Calculated properties

H-covered Si(110), reaction H* + H* → H2(g) (recombinative desorption) at two bonded surface atoms (Si-H and Si-H), cell cross-section 1.25 nm² parallel to the surface by transition-state theory on HSE06-D3(BJ)//r2SCAN+rVV10 with a CCSD(T) cluster correction (remark: r2SCAN+rVV10 missed its lab check on barriers) → lg(k/s⁻¹) at 400 °C -9.0, lg(k/s⁻¹) at 600 °C -3.8, lg(k/s⁻¹) at 800 °C -0.6, lg(k/s⁻¹) at 1000 °C 1.7
H-terminated Si(001)-(2×1) under +3.0% biaxial strain, reaction Sn (second layer) + Si (top layer) → Sn (top layer) + Si (second layer) (direct exchange between the top two layers; the two bonded atoms swap places directly, with no adatom or vacancy to help), cell cross-section 2.51 nm² parallel to the surface by transition-state theory on rev-vdW-DF2//r2SCAN+rVV10 (remark: not checked against measurements) → lg(k/s⁻¹) at 400 °C -6.5, lg(k/s⁻¹) at 600 °C -1.8, lg(k/s⁻¹) at 800 °C 1.2, lg(k/s⁻¹) at 1000 °C 3.3